Computed values

compound; system; functional; remark; activation barrier (from the adsorbed state) [eV]; transition-state energy (relative to the separated reactants) [eV]; reverse barrier (from the adsorbed products) [eV]; overall barrier (largest rise from any state to a later one, desorption included) [eV]
α-cristobalite SiO2(101) with 4.9 NH2 per nm²; "reaction N-H* + Si2Cl6 → N-Si(SiCl3)Cl2* + HCl (first ligand exchange; SiCl3 = trichlorosilyl), 1.63 nm² cell"; rev-vdW-DF2//r2SCAN+rVV10; "r2SCAN+rVV10 missed its lab check on barriers; a higher saddle may lie on the way; the surface is metastable, as it has a lower form"; 0.36; -0.43; 0.19; 0.65
Si(100)-(2×1) with 0.5 ML OH and 0.5 ML H, one of each per dimer, every OH on the same side of the dimer row; reaction O-H* + SiMe3(NMe2) → O-SiMe3* + HNMe2 (first ligand exchange), 1.18 nm² cell; ωB97M-V//r2SCAN+rVV10 with a CCSD(T) cluster correction; r2SCAN+rVV10 missed its lab check on barriers; 0.52; -0.27; 1.06; 0.52